According to DFT-r2SCAN, HgRhF6 (space group R-3, no. 148) (remark: without LO-TO splitting) has a highest optical phonon frequency at Γ of 584 cm-1.